DFT results

G0W0@r2SCAN predicts that CaY2Te4 [Pnma] (start: r²SCAN) has a minimum direct G0W0 band gap (r2SCAN starting point) of 2.70 eV and an energy difference between the lowest direct and fundamental quasiparticle gaps (G₀W₀, r²SCAN starting point) of 0.00 eV.
G0W0@r2SCAN gives In4Cd2Li3NaS10 [P2_1, #4] (start: r²SCAN) a minimum direct G0W0 band gap (r2SCAN starting point) of 3.52 eV and an energy difference between the lowest direct and fundamental quasiparticle gaps (G₀W₀, r²SCAN starting point) of 0.00 eV.
G0W0@r2SCAN gives BeRb2SiO4 [P6_3mc, #186] a minimum direct G0W0 band gap (r2SCAN starting point) of 6.68 eV and an energy difference between the lowest direct and fundamental quasiparticle gaps (G₀W₀, r²SCAN starting point) of 0.00 eV.
G0W0@r2SCAN predicts that alpha-cadmium indium selenide (start: r²SCAN) has a minimum direct G0W0 band gap (r2SCAN starting point) of 2.09 eV and an energy difference between the lowest direct and fundamental quasiparticle gaps (G₀W₀, r²SCAN starting point) of 0.00 eV. When it is measured, the smallest direct gap is 1.64 eV (α, optical absorption).
G0W0@r2SCAN predicts that SnCaSe2 [Imma, #74] (start: r²SCAN) has a minimum direct G0W0 band gap (r2SCAN starting point) of 0.77 eV and an energy difference between the lowest direct and fundamental quasiparticle gaps (G₀W₀, r²SCAN starting point) of 0.01 eV.
G0W0@r2SCAN predicts that Ru4TeSe7 [R3, #146] (start: r²SCAN) has a minimum direct G0W0 band gap (r2SCAN starting point) of 0.68 eV and an energy difference between the lowest direct and fundamental quasiparticle gaps (G₀W₀, r²SCAN starting point) of 0.20 eV.
G0W0@r2SCAN gives LiIn4Al3As6Te2 [P-4m2] (start: r²SCAN) a minimum direct G0W0 band gap (r2SCAN starting point) of 1.70 eV and an energy difference between the lowest direct and fundamental quasiparticle gaps (G₀W₀, r²SCAN starting point) of 0.00 eV.
G0W0@r2SCAN predicts that AsPS3 [P21/c] (start: r²SCAN) has a minimum direct G0W0 band gap (r2SCAN starting point) of 3.08 eV and an energy difference between the lowest direct and fundamental quasiparticle gaps (G₀W₀, r²SCAN starting point) of 0.05 eV.